DFT results

TiNiPd2 in P4/mmm, #123 by HSE06 -> electronic DOS in a window of about ±0.2 eV centered on the Fermi energy 0.285 states/eV per atom, Fermi-surface average of vF 3.129 10⁵ m/s, Voigt–Reuss–Hill shear modulus 97.99 GPa, isotropic Young's modulus in the Voigt–Reuss–Hill (VRH) scheme 252.9 GPa, c11 301.6 GPa, c12 153.3 GPa
Sc2SeP in P6_3/mmc, #194 by PBEsol -> formation energy from the elements -1.7 eV per atom
Al2SnS in I-42d, #122 by LDA (remark: doubtful) -> hole eff. mass (directional harmonic avg.) 0.961 m_e
Be2Zn3S4Se in I-4m2, #119, +2.4% [100]/[001] shear strain by r2SCAN0 -> calculated energy gap 4.8 eV
Sc2S3 in C2/c by HSE06 -> V/N 21 Å³/atom
Cd3Sn3S2Se4 in P-3m1, #164 by r2SCAN -> ρ 6.163 g/cm3, ⟨dNN⟩ 2.872 angstrom, lattice parameter along the a axis 4.079 angstrom, c-axis lattice parameter 20.07 angstrom, ⟨dNN⟩ (Cd site, 6-fold coordination) 2.811 angstrom
AuAg in C2/m by PBEsol (remark: doubtful) -> lattice parameter along the a axis 4.040 angstrom, b-axis lattice constant 4.028 angstrom, ρ 15.09 g/cm3
Nb2WVC4 in Cm by r2SCAN+SOC -> formation energy from the elements -0.2 eV per atom
Mg2Cd3S5 in R3m, #160, at a pressure of 2 GPa by PBEsol -> V/N 23 Å³/atom
epsilon-ditungsten carbide by PBEsol -> electronic DOS in a window of about ±0.2 eV centered on the Fermi energy 0.566 states/eV per atom
BaMg2As2 in I4/mmm, #139 by PBEsol -> frequency of the lowest Γ-point optical mode (negative values denote imaginary frequencies) 54.40 cm⁻¹, isotropic average of the lattice thermal conductivity tensor at 300 K 2.815 W/mK, 300 K lattice thermal conductivity (LTC) transverse to the c axis 3.488 W/mK, lattice thermal conductivity (κxx + κyy + κzz)/3 at 300 K with one isotope per element 2.968 W/mK
SrCaI4 in P2/m, #10, +2% biaxial (100) strain at constant perpendicular cell length by rev-vdW-DF2 (remark: without LO-TO splitting) -> highest optical phonon frequency at Γ 181 cm⁻¹
ZrV2S2Se4 in C2/m by r2SCAN+rVV10 -> frequency of the lowest Γ-point optical mode (negative values denote imaginary frequencies) 66.26 cm⁻¹
Ca2LaTaO6 in C2/m, #12 by v2-sregTM -> hole eff. mass (directional harmonic avg.) 2.368 m_e
Rb5LiO6 in Imm2, #44 by PBEsol -> mean clamped-ion dielectric constant 2.684, n∞ (orientational average) 1.638
HfTaNbC3 in P4mm by PET-OMat-S (machine-learned potential) (remark: without LO-TO splitting) -> highest optical phonon frequency at Γ 620 cm⁻¹
V6SnSb in Pm-3 by LDA -> electronic DOS in a window of about ±0.2 eV centered on the Fermi energy 1.237 states/eV per atom
CrAu4 in C2/m, #12 by LDA -> total magnetic moment per atom 0.0 μB per atom
Cu2Ga4As2SeS3 in C2, #5 by PET-MAD-S 1.6 (machine-learned potential) -> V/N 21 Å³/atom
V3Ta2NbC6 in P4mm, #99 by PBEsol -> calculated energy gap 0.0 eV
HfTiZr2S2Se6 in P1, #1 by LDA (remark: doubtful: it includes the strain energy of another functional's geometry) -> E_mix (ref. HfZrSSe3 and TiZrSSe3, both Cm) 3.749 meV atom⁻¹
dimolybdenum carbide in P-31m, #162 by LDA -> electronic DOS in a window of about ±0.2 eV centered on the Fermi energy 0.633 states/eV per atom
Zr2N in P4_2/mnm, #136 by rev-vdW-DF2 -> electronic DOS in a window of about ±0.2 eV centered on the Fermi energy 0.505 states/eV per atom
Ga3Al2As5 in R3m, #160 by HSE06 -> calculated Eg (direct) 1.707 eV [measured: Al0.40Ga0.60As (alloy, F-43m): band gap = 1.92 eV (film, 296 K, band-edge photoluminescence peak energy, composition by AES)]